Computed values

Ca2SnSe4 in No. 65, wavelength: 589 by HSE06 with independent particles, at long wavelengths -> n(0) (HSE06, IPA) 2.45, long-wavelength birefringence in the independent-particle approximation with HSE06 bands 0.124